Rb3LaBr6 (space group C2/m) by DFT-PBEsol → ΔH$_{f}$ -1.98 eV per atom
HfTa$_{2}$C$_{3}$ (hafnium tantalum carbide) (space group Immm) by DFT-r2SCAN → ΔH$_{f}$ -0.90 eV per atom